Calculated properties

an O vacancy with added 2 F near the interface of SiO2 on Si(001) (model 2), 5.2 Å into the amorphous SiO2 from interface 1
functional: HISS
remark: one site in one model; not checked against measurements
passivation energy gain relative to 2 free F atoms (positive = bound), for charge 0 both with and without the added atoms: 11.67 eV
energy released on binding 2 free F atoms, E_F = E_VBM of Si: 11.67 eV
binding energy relative to 2 atomic F (positive if bound), Fermi level at the center of the Si bandgap: 11.67 eV
dissociation energy into 2 free F atoms, Fermi level at the CBM of Si: 11.67 eV